[PBEsol+D3(BJ)] ordered ZnSn0.5Ge0.5O3 [R3]: computed widest gap in the density of states around E_F = 1.395 eV, computed highest occupied to lowest unoccupied eigenvalue gap = 1.395 eV
[PBEsol] Ga2Al3As3Sb2 [R3m], (11-20) surface, 8.3 Å film: electron affinity (EA) = 4.2 eV
[rev-vdW-DF2] GeSb2Se2Te2 [R3m], Cd_{Sb} (next to 6 Se), 1-in-8 replacement: energy of substitution = -0.5 eV
[Stillinger-Weber (force field)] HgZn4SeS2Te2 [R3m] (remark: doubtful: the cell and its end members may not have kept one structure): mixing enthalpy with respect to R3m HgZn4Se3Te2 and R3m HgZn4S3Te2 = 7.017 meV atom⁻¹
[PBE] ScRu3C [Pm-3m], Hf_{Sc}, doped with 25% hafnium: DOS within ~0.4 eV of E_F = 0.565 states/eV per atom
[PBE+D3(BJ)] ordered In0.75Ga0.25Te0.5Se0.5 [P3m1]: a-axis lattice constant = 4.112 Å, cell length c = 16.73 Å
[PBE] YRu2P2 [I4/mmm], (100) surface, 10.0 Å film: DOS within ~0.2 eV of E_F = 0.489 states/eV per atom
[HSE06] H2MnO2, 2D slab: computed widest gap in the density of states around E_F = 1.897 eV, computed highest occupied to lowest unoccupied eigenvalue gap = 1.897 eV, largest atomic spin magnetic moment = 4.593 Bohr magnetons
[r2SCAN] Sr2SnBiP2 [P4mm], (110) surface, 9.4 Å film: work function φ = 3.7 eV
[PBEsol] PbSiC2 [R3m], (11-20) surface plane, thickness t = 8.5 Å: work function φ = 4.6 eV
[HSE06@PBE] ordered Mg0.5Cd0.5S [P4/mmm], (1 1 0) surface plane, thickness t = 15.9 Å: electron affinity (EA) = 4.3 eV
[PBEsol] CoNiB2 [Amm2]: a-axis lattice constant = 2.976 Å, lattice parameter b = 2.882 Å, cell length c = 7.219 Å
[LDA] 1T-PtSe2 [P-3m1], sheet, 2 layers: electron affinity (EA) = 4.9 eV
[PBEsol] ordered AgAl0.75Ga0.25SeTe [C2]: theoretical density = 5.429 g cm⁻³, average nearest-neighbor distance = 2.526 Å, a-axis lattice constant = 8.642 Å, lattice parameter b = 11.53 Å, cell length c = 8.649 Å, lattice angle β of the conventional cell = 91.36 °
[PBE+D3(BJ)] SnMoS4 [P-6m2], vanadium-on-Mo substitution, 1-in-4 replacement: computed highest occupied to lowest unoccupied eigenvalue gap = 0.000 eV
[PBE+D3(BJ)] ordered InAs0.5P0.5 [P-4m2]: atomic volume = 27 Å³/atom